{"formula": "defect spinel Zn₂Ti₃O₈(110) surface", "case": "terminated by a half layer of Ti₂O₄, with 2 O beneath", "xc": "r²SCAN", "outer atoms move out from slab middle (O) [Å]": -0.14, "outer atoms move out from slab middle (Ti) [Å]": -1.16}
{"formula": "orthorhombic BaFe₂(P₂O₇)F₂(100) surface", "sg": "No. 59", "case": "terminated by a half layer of Fe, with 2 O beneath, from the bulk band edges", "xc": "HSE06", "electron affinity [eV]": 1.39}
{"formula": "PbCl2-type calcium difluoride", "case": "Cl at the F position (ClF), Wyckoff 4c, x = 0.48, y = 0.25, z = 0.84", "xc": "r²SCAN with HSE06 band edges", "zero phonon line (electron capture at charge +1) [eV]": 8.37, "relaxation energy (electron capture at charge +1) [eV]": 1.84, "mean phonon energy (electron capture at charge +1) [meV]": 45, "lower bound on the Huang Rhys factor (electron capture at charge +1)": 41.1, "classical barrier to nonradiative capture (electron capture at charge +1) [eV]": 5.77, "emission peak if radiative (electron capture at charge +1) [eV]": 6.52}
{"formula": "epsilon-Cu₃Sn", "sg": "No. 63", "case": "neutral Sn vacancy (VSn), 4c position, (x, y, z) = (0, 0.93, 0.25), tin-rich environment", "xc": "r²SCAN", "remark": "ends as Cu on Sn's site beside a vacancy of Cu", "unrelaxed formation energy [eV]": 1.82, "change of net moment [μB]": 0.0}
{"formula": "orthorhombic Sr₅(BO₃)₃F", "sg": "No. 62", "case": "neutral Sr vacancy (VSr), Wyckoff position 8d at (0.03, 0.61, 0.25), in the Sr-rich limit", "xc": "r²SCAN", "defect formation energy [eV]": 9.59}
{"formula": "Si2HI", "sg": "P21", "xc": "r²SCAN+rVV10", "exfoliation energy [meV/Å²]": 12.2, "exfoliation energy [meV/atom]": 40, "layer ionisation energy [eV]": 5.26, "layer electron affinity [eV]": 3.76}
{"formula": "tetragonal Ti₂FePtSb₂", "sg": "No. 122", "case": "Sn at the Sb position (SnSb)", "xc": "r²SCAN with HSE06 band edges", "unpaired electrons (charge 0)": 1, "unpaired electrons (charge -1)": 0.00}
{"formula": "ordered ferroelectric hafnium zirconate", "case": "interstitial H (Hᵢ) diffusion, q = -1", "xc": "r²SCAN", "remark": "this method missed its lab check", "migration barrier (along [0 0 1]) [eV]": 0.74}
{"formula": "NaVO2F2", "sg": "P21", "case": "Cl on O's site, site 2a at 0.22 0.04 0.56", "xc": "r²SCAN with HSE06 band edges", "remark": "further charges may be stable", "transition level above valence band (+1/0) [eV]": 2.56, "transition level below conduction band (+1/0) [eV]": 1.30}
{"formula": "Nb5Ga", "sg": "Cmmm", "case": "(010) surface, ending in Nb over Nb and Nb", "xc": "r²SCAN", "work function [eV]": 4.58}
{"formula": "monoclinic Ca₅Si₂N₆", "sg": "No. 12", "case": "interstitial Ca (Caᵢ)", "xc": "r²SCAN with HSE06 band edges", "remark": "further charges may be stable", "unpaired electrons (charge +2)": 0.00, "unpaired electrons (charge +1)": 1}
{"formula": "monoclinic TlTcBr₆", "sg": "No. 12", "xc": "r²SCAN+rVV10", "sizes of spin moments (with spin-orbit coupling, Tc) [μB]": 1.81}